DFT results

r²SCAN predicts that Sc5NiIr4 in No. 123 has a Sc–Ni nearest-neighbor distance of 2.75 angstrom and a Sc–Ir nearest-neighbor distance of 2.77 angstrom.

r²SCAN predicts that CuZr6N4 in No. 63 has a V/N of 14 Å3/atom.

r2SCAN+U predicts that BaCuFeF7 in No. 9 has an electron eff. mass (8° off the (100) normal) of 38 m_e.

r²SCAN gives Sc6In2BO in No. 225 a color coordinate L* of 79, a color coordinate a* of -8, a b* of -2 and a C* value in CIELAB color space of 8.

r2SCAN+rVV10 predicts that NiPdNbTe3 in No. 11 has a DOS(EF) (with SOC) of 0.47 per eV per atom.

r2SCAN + SOC gives RbAgPtF6 in P312 a valence-band spin-splitting energy of 36 meV and a CB spin splitting of 59 meV.

r2SCAN+rVV10 predicts that Cs2HgGaI3 in No. 71 has an average atomic basin volume of cesium from Bader analysis of 41.1 Å^3, an average atomic basin volume of mercury from Bader analysis of 35.4 Å^3, an average atomic basin volume of gallium from Bader analysis of 17.8 Å^3 and an average atomic basin volume of iodine from Bader analysis of 54.9 Å^3.

r²SCAN predicts that AgScSi2O6 in No. 15 has a density of states effective mass for electrons of 0.50 m_e, a conduction band effective density of states Nc at 300 K of 8.8e+18 per cm³, an energy difference between the first and second conduction bands of 1.14 eV, a hole mass of 6.5 m_e, a hole DOS effective mass of 8.4 m_e and a VB effective density of states at 300 K of 6.1e+20 per cm³.

r2SCAN+rVV10 shifted to the HSE06 gap gives Cs2NbSe2S in No. 12 a computed E_onset − Eg of 0.26 eV, an energy at which direct absorption first reaches 10 per micrometre of 3.44 eV, a direct contribution to the absorption coefficient at 589 nm of 1.3 per μm and a photovoltaic efficiency limit of a 0.5 μm film from direct optical transitions of 13.1 %.

r²SCAN gives LiSr3OsO6 in No. 167 a formation energy per atom of -2.5 eV per atom.

r2SCAN+rVV10 gives Cs2LiPuI6 in C2/m an absolute value of the spin moment μS at the Pu site (SOC included) of 4.74 μ_B.

HSE06 predicts that Ba2Ti3Ir4O18 in No. 14 has a largest unsigned sphere-projected magnetic moment among iridium sites of 0.69 μ_B and a largest unsigned sphere-projected magnetic moment among oxygen sites of 0.15 μ_B.